Computed values

Calculations on Sr<sub>2</sub>PdPtH<sub>8</sub> [C2/m] with r²SCAN+D3(BJ) yield a low-frequency dielectric constant of 11.
Calculations on ordered Ga<sub>0.75</sub>Al<sub>0.25</sub>P<sub>0.25</sub>As<sub>0.75</sub> [Pmm2] (under biaxial strain of +1% in the (001) plane) with r²SCAN+D4 yield a low-frequency dielectric constant of 12.
With r²SCAN, we obtain for Rb2BaSnI6 [R3] a low-frequency dielectric constant of 10.
Calculations on MgGa<sub>2</sub>Se<sub>4</sub> [P-42m] with PBEsol (remark: doubtful) yield a low-frequency dielectric constant of 10.
Calculations on K<sub>3</sub>Na<sub>3</sub>Sb<sub>2</sub>AsH<sub>3</sub> [R3] with r²SCAN yield a low-frequency dielectric constant of 13.
With r²SCAN, we obtain for ordered Al<sub>1.5</sub>Ga<sub>0.5</sub>CO [Fmm2] (uniaxial strain ∥ [010]: -0.8%) a low-frequency dielectric constant of 12.
Calculations on CuNbO<sub>3</sub> [C2/m] with PBEsol (remark: doubtful) yield a low-frequency dielectric constant of 19.
With PBEsol, we obtain for ordered CuAl<sub>0.5</sub>Ga<sub>0.5</sub>S<sub>2</sub> [I-4] (remark: doubtful) a low-frequency dielectric constant of 10.
With r²SCAN, we obtain for Ca<sub>2</sub>NF [Fd-3m] a low-frequency dielectric constant of 17.
Calculations on CsHO [Cmc2<sub>1</sub>] (under biaxial strain of -1.5% in the (001) plane) with r²SCAN yield a low-frequency dielectric constant of 11.
Calculations on YAP (YAlO<sub>3</sub>) (P = 6 GPa) with PBEsol yield a low-frequency dielectric constant of 16. Measurements on YAlO3 (Pnma) at ambient pressure find a static permittivity of 16 (298 K).
Calculations on rubidium silver iridium chloride (Rb2AgIrCl6) [I4/m] with r²SCAN (remark: doubtful) yield a low-frequency dielectric constant of 7.